At the r2SCAN+rVV10 level, Bi3Mg2Ba2 in C2/m, no. 12 shows a net magnetic moment of 0.00 μB per atom.